formula  case  method  remark  transition level above valence band of 4H-SiC (+1/0) [eV]
C on Si's site near the interface of nitrided SiO2 on the polar faces of 4H-SiC  0.7 Å into the 4H-SiC from interface 1, the Si face, (0001), of 4H-SiC against nitrided SiO2, at a site bonded to 3 C + 1 N  r²SCAN  one site in one model; the same calculation in HSE06 missed its lab check  0.10